Task: estimate the transition-state theory on r²SCAN+rVV10 result for the reaction AlH3(NMe3) → AlH3* + NMe3 (AlH3(NMe3) = trihydrido(trimethylamine)aluminium) on a-Si<sub>3</sub>N<sub>4</sub> surface bearing 4.3 NH<sub>2</sub> groups and 4.3 NH groups per nm² (1.16 nm² cell, gas at 10 Pa) (remark: this method missed its lab check on sticking probabilities; its edge-sharing tetrahedra may be unusually reactive; one patch of a glass that a learned potential made; the saddle may be that of another motion; the slab has a lower form).
Answer: activation energy for reaction out of the adsorbed state from the Arrhenius equation at 250 °C 0.41 eV, lg(A/s⁻¹) for the forward reaction of the adsorbed reactant, T = 250 °C 13.8, log10 of the rate constant from the adsorbed state in s⁻¹ at 250 °C 9.8, log10 k<sub>r</sub> (reverse reaction, k<sub>r</sub> in s⁻¹) at 250 °C 10.4 and log10 of the probability of reaction per gas-surface collision at 250 °C 0.0

Q: What does transition-state theory on r²SCAN+rVV10 give for the reaction Mo(PhEt)(PhEt·H)* + H2 → MoH(PhEt)* + PhEt·H2 on amorphous SiO2 with 4.1 OH per nm², carrying the product of O-H* + Mo(PhEt)2 → O-Mo(PhEt)(PhEt·H)* (1.45 nm² cell, gas at 10 Pa) (remark: not checked against measurements; a lower path may exist; one patch of a glass that a learned potential made; the precursor's own reaction is doubtful; the slab has a lower form; with estimated vibrations)?
A: The activation energy for reaction out of the adsorbed state from the Arrhenius equation at 250 °C is 0.85 eV, the lg(A/s⁻¹) for the forward reaction of the adsorbed reactant, T = 250 °C is 11.2, the log10 of the rate constant from the adsorbed state in s⁻¹ at 250 °C is 3.1, the log10 k<sub>r</sub> (reverse reaction, k<sub>r</sub> in s⁻¹) at 250 °C is 10.3 and the log10 of the probability of reaction per gas-surface collision at 250 °C is -13.9.

Q: What does transition-state theory on rev-vdW-DF2//r²SCAN+rVV10 give for the reaction MoO2Cl2 → MoO2Cl* + Cl* on bare tetragonal W2N(001), of the β-Mo2N type (1.46 nm² cell, gas at 10 Pa) (remark: this method missed its lab check on sticking probabilities; a lower path may exist; its electronic state is in doubt; the slab has a lower form)?
A: The activation energy for reaction out of the adsorbed state from the Arrhenius equation at 250 °C is 0.46 eV, the log10 of the rate constant from the adsorbed state in s⁻¹ at 250 °C is 8.6 and the log10(forward TOF / s⁻¹) at 250 °C, without the back reaction is 4.2.

Q: What does transition-state theory on rev-vdW-DF2//r²SCAN+rVV10 give for the reaction Ru(EtCp)2 → C14H17Ru* + H* (by C-H scission; Ru(EtCp)2 = bis(ethylcyclopentadienyl)ruthenium) at a full inhibitor layer of pyridine (bound by pyridine → C5H4N* + ½ H2; 4.6 per nm²), less one molecule per cell, on bare molybdenum(110) (1.54 nm² cell, gas at 10 Pa) (remark: not checked against measurements; the inhibitors move aside, over an unknown barrier; with estimated vibrations)?
A: The activation energy for reaction out of the adsorbed state from the Arrhenius equation at 250 °C is 0.79 eV, the log10 of the rate constant from the adsorbed state in s⁻¹ at 250 °C is 5.3, the log10 k<sub>r</sub> (reverse reaction, k<sub>r</sub> in s⁻¹) at 250 °C is 3.9 and the log10 of the probability of reaction per gas-surface collision at 250 °C is -6.3.

Task: estimate the transition-state theory on rev-vdW-DF2//r²SCAN+rVV10 result for the reaction O-H* + Ru(EtCp)2 → O-Ru(EtCp)* + EtCpH (Ru(EtCp)2 = bis(ethylcyclopentadienyl)ruthenium) at a full inhibitor layer of bis(dimethylamino)dimethylsilane (bound by SiMe2(NMe2)2 + 2 H* → SiC4H13N* + C2H7N; 2.0 per nm²), less one molecule per cell, on amorphous WO<sub>3</sub> with an OH density of 4.1 nm⁻², as a model of native W oxide (1.46 nm² cell, gas at 10 Pa) (remark: not checked against measurements; from a constrained structure, not a true saddle; one patch of a glass that a learned potential made; with estimated vibrations).
Answer: activation energy for reaction out of the adsorbed state from the Arrhenius equation at 250 °C 1.98 eV, log10 of the rate constant from the adsorbed state in s⁻¹ at 250 °C -5.9, log10 k<sub>r</sub> (reverse reaction, k<sub>r</sub> in s⁻¹) at 250 °C 12.4 and log10 of the probability of reaction per gas-surface collision at 250 °C -15.5

Q: What does transition-state theory on optB88-vdW//r²SCAN+rVV10 give for the reaction EtI → I* + C2H5* (EtI = iodoethane) on amorphous HfO<sub>2</sub> film surface with an areal OH density of 6.7/nm² (1.19 nm² cell, gas at 10 Pa) (remark: r2SCAN+rVV10 missed its lab check on sticking probabilities; one patch of a glass that a learned potential made; with estimated vibrations)?
A: The activation energy for reaction out of the adsorbed state from the Arrhenius equation at 250 °C is 1.11 eV, the log10 of the rate constant from the adsorbed state in s⁻¹ at 250 °C is 2.2, the log10 k<sub>r</sub> (reverse reaction, k<sub>r</sub> in s⁻¹) at 250 °C is -1.4 and the log10(forward TOF / s⁻¹) at 250 °C, without the back reaction is -2.2.

Task: estimate the transition-state theory on r²SCAN+rVV10 result for the reaction Hf(NMe2)4 → C8H23HfN4* + H* (by C-H scission, on the surface's metal atoms; Hf(NMe2)4 = tetrakis(dimethylamido)hafnium) on tungsten (110) surface with an ordered (2×1) oxygen adlayer in three-fold hollows at half-monolayer coverage (1.13 nm² cell, gas at 10 Pa) (remark: this method missed its lab check on sticking probabilities; the adsorbed molecule has a nearly broken bond; with estimated vibrations).
Answer: activation energy for reaction out of the adsorbed state from the Arrhenius equation at 250 °C 0.64 eV, lg(A/s⁻¹) for the forward reaction of the adsorbed reactant, T = 250 °C 13.1 and log10 of the rate constant from the adsorbed state in s⁻¹ at 250 °C 6.9

Q: What does transition-state theory on HSE06-D3(BJ)//r²SCAN+rVV10 give for the reaction O-H* + HfCl4 → O-HfCl3* + HCl at a full inhibitor layer of acetylacetone (enol) (bound by Hacac + OH* → C5H7O2* + H2O; 3.0 per nm²) on hydroxylated m-ZrO<sub>2</sub>(-111) surface (4.5 bridging OH/nm²) (1.33 nm² cell, gas at 10 Pa) (remark: not checked against measurements; from a constrained structure, not a true saddle; with estimated vibrations)?
A: The activation energy for reaction out of the adsorbed state from the Arrhenius equation at 250 °C is 0.37 eV, the log10 of the rate constant from the adsorbed state in s⁻¹ at 250 °C is 8.8 and the log10 of the probability of reaction per gas-surface collision at 250 °C is -4.1.